| compound | functional | remark | result |
|---|---|---|---|
| the reaction Ir(CH2CHCH2)2* → Ir(CH2CHCH2)(CH2CCH2)* + H* on Si-terminated IrSi(011) (axes b < a < c) | harmonic transition-state theory on optB88-vdW//rev-vdW-DF2 | the same calculation in rev-vdW-DF2 missed its lab check on barriers | log10 of the forward rate constant in s⁻¹ (200 °C) 3.7; log10 of the forward rate constant in s⁻¹ (300 °C) 5.4; log10 of the forward rate constant in s⁻¹ (400 °C) 6.6; log10 of the backward rate constant in s⁻¹ (300 °C, per site at unit coverages) 2.7 |
| the reaction TiF4* + Al* → TiF3* + AlF* on Al-terminated γ-TiAl(110) | harmonic transition-state theory on RPBE//rev-vdW-DF2 | the saddle is only one stage's, and another may be higher; DFT didn't follow the whole path | log10 of the forward rate constant in s⁻¹ (200 °C, per site at unit coverages) 7.6; log10 of the forward rate constant in s⁻¹ (300 °C, per site at unit coverages) 8.5; log10 of the forward rate constant in s⁻¹ (400 °C, per site at unit coverages) 9.2 |
| formation of Al(N(CH3)2)* and C2H5* from Al(N(CH3)2)(C2H5)* on the Al3Ti(110) surface terminated by aluminum | harmonic transition-state theory on RPBE//rev-vdW-DF2 | - | log10 of the forward rate constant in s⁻¹ (200 °C) 4.7; log10 of the forward rate constant in s⁻¹ (300 °C) 6.4; log10 of the forward rate constant in s⁻¹ (400 °C) 7.5 |
| decomposition of adsorbed CHNCH to adsorbed HCN and adsorbed CH on Al/Ir-terminated IrAl(110) | harmonic transition-state theory on optB88-vdW//rev-vdW-DF2 | the same calculation in rev-vdW-DF2 missed its lab check on barriers | log10 of the forward rate constant in s⁻¹ (200 °C) -1.9; log10 of the forward rate constant in s⁻¹ (300 °C) 0.7; log10 of the forward rate constant in s⁻¹ (400 °C) 2.6; log10 of the backward rate constant in s⁻¹ (300 °C, per site at unit coverages) 4.7 |
| the reaction CH2C* → CH2* + C* on Pt(111) | harmonic transition-state theory on rev-vdW-DF2 | this method missed its lab check on barriers | log10 of the forward rate constant in s⁻¹ (200 °C) -7.8; log10 of the forward rate constant in s⁻¹ (300 °C) -4.2; log10 of the forward rate constant in s⁻¹ (400 °C) -1.6; log10 of the backward rate constant in s⁻¹ (300 °C, per site at unit coverages) 1.0 |
| Ta(NH2)I* → Ta(HI)(NH)* on the N-terminated ε-TaN(10-11) surface | harmonic transition-state theory on r2SCAN+rVV10//rev-vdW-DF2 | the same calculation in rev-vdW-DF2 missed its lab check on barriers | log10 of the forward rate constant in s⁻¹ (200 °C) -12.1; log10 of the forward rate constant in s⁻¹ (300 °C) -7.5; log10 of the forward rate constant in s⁻¹ (400 °C) -4.2; log10 of the backward rate constant in s⁻¹ (300 °C) 7.6 |
| the reaction Mo(NH2)I3* → Mo(NH)I3* + H* on Mo/N-terminated β-Mo2N(001) | harmonic transition-state theory on RPBE//rev-vdW-DF2 | the program warned about an electronic state; close to its periodic image, so may depend on the cell's size | log10 of the forward rate constant in s⁻¹ (200 °C) 2.0; log10 of the forward rate constant in s⁻¹ (300 °C) 4.0; log10 of the forward rate constant in s⁻¹ (400 °C) 5.5 |
| CH2N* → HCN* + H* on Rh(111) | harmonic transition-state theory on r2SCAN+rVV10//rev-vdW-DF2 | the same calculation in rev-vdW-DF2 missed its lab check on barriers; the slab's lower magnetic state isn't used | log10 of the forward rate constant in s⁻¹ (200 °C) 5.7; log10 of the forward rate constant in s⁻¹ (300 °C) 7.1; log10 of the forward rate constant in s⁻¹ (400 °C) 8.0; log10 of the backward rate constant in s⁻¹ (300 °C, per site at unit coverages) 6.2 |
| the reaction SiH3F* → SiH3* + F* on Si-terminated NbSi2(10-12) | harmonic transition-state theory on optB88-vdW//rev-vdW-DF2 | the same calculation in rev-vdW-DF2 missed its lab check on barriers | log10 of the forward rate constant in s⁻¹ (200 °C) 6.9; log10 of the forward rate constant in s⁻¹ (300 °C) 7.9; log10 of the forward rate constant in s⁻¹ (400 °C) 8.6; log10 of the backward rate constant in s⁻¹ (300 °C, per site at unit coverages) 6.2; log10 of the reaction probability per collision from the gas (300 °C) -1.7 |
| HI* + Br* → HBr* + I* on W(110) | harmonic transition-state theory on RPBE//rev-vdW-DF2 | - | log10 of the forward rate constant in s⁻¹ (200 °C, per site at unit coverages) 10.1; log10 of the forward rate constant in s⁻¹ (300 °C, per site at unit coverages) 10.4; log10 of the forward rate constant in s⁻¹ (400 °C, per site at unit coverages) 10.7; log10 of the backward rate constant in s⁻¹ (300 °C, per site at unit coverages) 9.9 |
| the reaction MoO2F2* + H* → MoO2F* + HF* on Mo(110) | harmonic transition-state theory on r2SCAN+rVV10//rev-vdW-DF2 | the same calculation in rev-vdW-DF2 missed its lab check on barriers; only an estimate, as no saddle converged | log10 of the forward rate constant in s⁻¹ (200 °C, per site at unit coverages) -6.3; log10 of the forward rate constant in s⁻¹ (300 °C, per site at unit coverages) -2.6; log10 of the forward rate constant in s⁻¹ (400 °C, per site at unit coverages) 0.1; log10 of the backward rate constant in s⁻¹ (300 °C, per site at unit coverages) 9.1 |
| dissociation of CH3CH2C* into CH3CHC* and H* on Si-terminated hexagonal MoSi2(10-11) | harmonic transition-state theory on RPBE//rev-vdW-DF2 | - | log10 of the forward rate constant in s⁻¹ (200 °C) 8.7; log10 of the forward rate constant in s⁻¹ (300 °C) 9.3; log10 of the forward rate constant in s⁻¹ (400 °C) 9.8; log10 of the backward rate constant in s⁻¹ (300 °C, per site at unit coverages) 8.4 |
| loss of one H atom from adsorbed CH3CH2CH2CH2 to the Ni/Si-terminated NiSi(111) surface, leaving CH3CH2CH2CH* and H* | harmonic transition-state theory on RPBE//rev-vdW-DF2 | the barrier may be too low, as DFT didn't follow the whole path | log10 of the forward rate constant in s⁻¹ (200 °C) -0.8; log10 of the forward rate constant in s⁻¹ (300 °C) 1.6; log10 of the forward rate constant in s⁻¹ (400 °C) 3.3; log10 of the backward rate constant in s⁻¹ (300 °C, per site at unit coverages) 2.9 |
| the reaction C2* → 2 C* on Ru(10-11) | harmonic transition-state theory on rev-vdW-DF2 | this method missed its lab check on barriers | log10 of the forward rate constant in s⁻¹ (200 °C) 7.1; log10 of the forward rate constant in s⁻¹ (300 °C) 8.2; log10 of the forward rate constant in s⁻¹ (400 °C) 8.9; log10 of the backward rate constant in s⁻¹ (300 °C, per site at unit coverages) -5.7 |
| reaction Ti(NH2)I3* + H* → Ti(NH2)I2* + HI* on the N/Ti-terminated TiN(100) surface | harmonic transition-state theory on optB88-vdW//rev-vdW-DF2 | the same calculation in rev-vdW-DF2 missed its lab check on barriers; only an estimate, as no saddle converged | log10 of the forward rate constant in s⁻¹ (200 °C, per site at unit coverages) -7.2; log10 of the forward rate constant in s⁻¹ (300 °C, per site at unit coverages) -3.6; log10 of the forward rate constant in s⁻¹ (400 °C, per site at unit coverages) -1.1; log10 of the backward rate constant in s⁻¹ (300 °C, per site at unit coverages) 12.5 |
| splitting of adsorbed SiCl2I into adsorbed SiCl2 and one iodine adatom on the silicon-terminated (210) face of TiSi (axis lengths b < c < a) | harmonic transition-state theory on RPBE//rev-vdW-DF2 | - | log10 of the forward rate constant in s⁻¹ (200 °C) 11.7; log10 of the forward rate constant in s⁻¹ (300 °C) 12.0; log10 of the forward rate constant in s⁻¹ (400 °C) 12.1; log10 of the backward rate constant in s⁻¹ (300 °C, per site at unit coverages) 13.1 |